DFT results

- hydroxylated bixbyite Y<sub>2</sub>O<sub>3</sub>(111) (3.1 bridging OH per nm²) with adsorbed HfCl<sub>4</sub>, 0.52 intact molecules per nm²: r²SCAN+rVV10 (remark: at best metastable, as a reacted form is lower in r2SCAN+rVV10; a bond of the surface opens) closest bonding distance of adsorbate Cl to surface Y 2.90 Å, closest bonding distance of adsorbate Hf to surface O 2.02 Å, d<sub>min</sub>(H···Cl) for O-H···Cl hydrogen bonds donated by the surface 2.41 Å, largest change in Hf–Cl bond distance upon adsorption 0.279 Å